Task: estimate the GGA-PBEsol result for Pd3Si [Pnma, no. 62].
Answer: shear modulus 51 GPa and Young's modulus 139 GPa

Q: What does r²SCAN give for Bi2Te3O12 [P-3m1, no. 164]?
A: The shear modulus is 42 GPa and the Young's modulus is 106 GPa.